## monoclinic Sc₂Te₃ (scandium(III) telluride) (space group C2/c)
DFT-PBEsol results
ΔEf: -1.2 eV/atom

## tetragonal GaAl₂N₃ (space group I4̄m2), (001) biaxial strain, ε = -1%
MS2 results
conduction-band effective mass: 0.38 m0

## orthorhombic ordered YHf₀.₅Ti₁.₅Ir₂ (space group C222), -0.8% strain applied along the [100] axis
DFT-PBEsol results
remark: without LO-TO splitting
top zone-centre optical mode: 329 cm-1

## hcp Co (space group P63/mmc), -1% uniaxial strain along [1-100]
PET-OMat-S (machine-learned potential) results
lowest optical-branch frequency at the BZ center (negative for an imaginary mode): 153.4 cm-1

## Ti4IrPt (space group P4/mmm)
r2SCAN-L results
volume: 16 Å³ per atom

## tetragonal Ca₃MgCu₂ (space group P4/mmm), +1% biaxial strain in (100), no Poisson relaxation
LDA (VWN) results
D(E) averaged from about 0.2 eV below to about 0.2 eV above EF: 0.848 states/eV per atom

## Sn2Au4SbBi (space group I4/mmm)
DFT-HSE06 results
remark: doubtful: it includes the strain energy of another functional's geometry
ΔEf: 0.0 eV/atom

## cubic TiRuCoGa (space group F4̄3m), under an applied pressure of 8 GPa
SevenNet-0 (machine-learned potential) results
lowest optical-branch frequency at the BZ center (negative for an imaginary mode): 131.5 cm-1